First-principles data

Crystal	Space group	Case	Theory	Ionization potential (IP) [eV]
FeCrO<sub>3</sub>	R3c, rhombohedral	(11-20) face	r2SCAN	5.59
ordered Hg<sub>0.2</sub>Cd<sub>0.8</sub>S	R3m, rhombohedral	(11-20) face	r2SCAN	6.08